Computed values

compound, case, experimental value, method, remark, result
monoclinic Ir4Si5 (001)/tetragonal BaHfN2 (001), -, -, r2SCAN+rVV10 with HSE06 band edges, this method failed a lab check: a barrier's change between two metals on one substrate, Schottky barrier Φn 0.13 eV; Schottky barrier Φp 2.01 eV
Ag(111) on Ta3N5(011) (pseudobrookite structure), -, -, r2SCAN+rVV10 with HSE06 band edges, -, Schottky barrier Φn 0.04 eV
NiGe(001)/Ge(001) interface with S substituted for Ge, 1.03 x 10^14 cm^-2, -, hybrid DFT (HSE06), the Fermi level reaches a band edge; an idealized interface; the same calculation in r2SCAN failed its lab check, electron Schottky barrier height 0.76 eV; Schottky barrier height for holes -0.02 eV
Nb (110)/HfSiO4 (100) interface, -, -, r2SCAN+rVV10 with HSE06 band edges, -, Schottky barrier Φn 2.42 eV
Ge (001)/NbNi3 interface, -, -, r2SCAN with HSE06 band edges, this method failed its lab check, Schottky barrier Φn 0.51 eV; Schottky barrier Φp 0.14 eV
InP with an amorphous Zr0.6Tm0.4O1.8 overlayer, -, -, r2SCAN with hybrid band edges, a learned potential made the glass; this method failed its lab check; 4f levels left out, "conduction band offset (CBO, Zr0.6Tm0.4O1.8 minus InP) 2.304 eV; valence band offset (VBO, barrier for holes from InP into Zr0.6Tm0.4O1.8) 2.303 eV"
body-centered cubic Na (110)/rhombohedral InGaZnO4 (11-20), -, -, r2SCAN+rVV10 with HSE06 band edges, this method failed a lab check: a barrier's change between two metals on one substrate, Schottky barrier Φn -0.30 eV; Schottky barrier Φp 3.29 eV
AlGaN2 (10-10)/InBi interface, -, -, r2SCAN with HSE06 band edges, this method failed its lab check, Schottky barrier Φn 1.74 eV; Schottky barrier Φp 2.44 eV
c-BN (001)/Os interface, -, -, r2SCAN with HSE06 band edges, this method failed its lab check, Schottky barrier Φn 3.51 eV; Schottky barrier Φp 2.27 eV
GaN (000-1)/Ir2Si interface, -, -, r2SCAN with HSE06 band edges, this method failed its lab check, Schottky barrier Φn 0.40 eV; Schottky barrier Φp 2.75 eV
O-terminated diamond (110)/Zr3Si2 interface, -, -, r2SCAN with HSE06 band edges, this method failed its lab check, Schottky barrier Φn 3.17 eV; Schottky barrier Φp 2.13 eV
Ge (110)/RhSi interface, -, -, r2SCAN with HSE06 band edges, -, Schottky barrier Φn 0.66 eV; Schottky barrier Φp -0.01 eV
Im-3m Fe(111) on P63/mmc GaS(0001), -, -, r2SCAN+rVV10 with HSE06 band edges, this method failed a lab check: a barrier's change between two metals on one substrate, Schottky barrier Φn 0.51 eV; Schottky barrier Φp 1.77 eV
InGaP2 (110)/ZrB2 interface, -, -, r2SCAN with HSE06 band edges, this method failed a lab check: a barrier's change between two contacts on one III–V crystal; this method failed a lab check: a barrier's change between two nitrides or other such compounds on Si or Ge, Schottky barrier Φn 0.76 eV; Schottky barrier Φp 0.97 eV
β-Ga2O3 (001)/RhSb interface, -, -, r2SCAN with HSE06 band edges, this method failed its lab check, Schottky barrier Φn 0.98 eV; Schottky barrier Φp 3.21 eV
6H-SiC (0001)/Pt2Si interface, -, "Pt2Si on SiC (α): Schottky barrier for electrons 1.26 eV (n-type, polycrystalline silicide contact)", r2SCAN with HSE06 band edges, this method failed its lab check, Schottky barrier Φn 1.52 eV; Schottky barrier Φp 1.39 eV